Computed values

NbSi2 (space group Cmcm), +2.4% biaxial strain in the (001) plane by PBEsol => DOS within ~0.2 eV of E$_{F}$ 0.434 states/eV per atom, strain energy E$_{s}$ 14.27 meV atom⁻¹, average in-plane stress (σ$_{xx}$ + σ$_{yy}$)/2 (tensile > 0) 6.249 GPa
CdAl2 (space group Fm-3m) by LDA => DOS within ~0.2 eV of E$_{F}$ 0.316 states/eV per atom, mean carrier speed at the Fermi energy 10.74 10⁵ m/s
face-centered cubic gold, +3% uniaxial strain along [110] by r2SCAN => DOS within ~0.2 eV of E$_{F}$ 0.270 states/eV per atom, mean carrier speed at the Fermi energy 14.27 10⁵ m/s, free-carrier plasma energy averaged over all directions 9.130 eV, direction-averaged ρλ 8.551 10⁻¹⁶ Ω m², uniaxial tensile stress (negative in compression) 1.974 GPa [lab value: unstrained Au (Fm-3m): plasma energy = 8.7 eV]
ordered Zr$_{1.5}$Ti$_{1.5}$C$_{2}$ (space group No. 5), on the lattice of Zr3Mo3C4 by r2SCAN => DOS within ~0.2 eV of E$_{F}$ 0.578 states/eV per atom
WMo$_{2}$Al (space group No. 40) by r2SCAN => DOS within ~0.2 eV of E$_{F}$ 0.435 states/eV per atom
HfIn$_{6}$ (space group No. 225) by r²SCAN+D3(BJ)-ATM => DOS within ~0.2 eV of E$_{F}$ 0.435 states/eV per atom
WNi$_{6}$Sn (space group No. 123) by HISS => DOS within ~0.2 eV of E$_{F}$ 0.486 states/eV per atom
PtAl (space group C2/m) by HISS => DOS within ~0.2 eV of E$_{F}$ 0.148 states/eV per atom
TaV$_{2}$Si$_{6}$ (space group No. 21) by HSE06 => DOS within ~0.2 eV of E$_{F}$ 0.332 states/eV per atom
TiTe2S (space group P21/m) by LDA => DOS within ~0.2 eV of E$_{F}$ 0.278 states/eV per atom
Co (cobalt) (space group No. 223) by HSE06 => DOS within ~0.2 eV of E$_{F}$ 0.368 states/eV per atom, spin polarization around the Fermi energy -43.21 %, maximum local spin moment 2.219 μB [lab value: Co (phase not stated): ordered moment = 1.71 μB (for Co, net of 3d and 4s parts, neutron diffraction)]
Nb$_{2}$Pd (space group No. 69), +1% biaxial strain in the (100) plane, other dimensions held by HSE06 => DOS within ~0.2 eV of E$_{F}$ 0.563 states/eV per atom, mean carrier speed at the Fermi energy 6.153 10⁵ m/s, strain energy E$_{s}$ 4.219 meV atom⁻¹, average in-plane stress (σ$_{xx}$ + σ$_{yy}$)/2 (tensile > 0) 3.943 GPa
Nb$_{2}$Pb (space group No. 139) by LDA => DOS within ~0.2 eV of E$_{F}$ 0.463 states/eV per atom, mean carrier speed at the Fermi energy 4.546 10⁵ m/s, modulus of rigidity (Hill average) 81.39 GPa, aggregate Young's modulus Y (VRH) 209.1 GPa, C11 251.3 GPa, C12 127.9 GPa
VP$_{4}$ (vanadium tetraphosphide) (space group No. 15) by LDA => DOS within ~0.2 eV of E$_{F}$ 0.455 states/eV per atom
Sc$_{2}$AlO (space group No. 194) by HSE06 => DOS within ~0.2 eV of E$_{F}$ 0.303 states/eV per atom, modulus of rigidity (Hill average) 86.33 GPa, aggregate Young's modulus Y (VRH) 207.5 GPa, C11 217.3 GPa, C12 53.85 GPa, C13 69.93 GPa
Mg3ZrIr4 (space group Im-3m) by MS-PBEl => DOS within ~0.2 eV of E$_{F}$ 0.305 states/eV per atom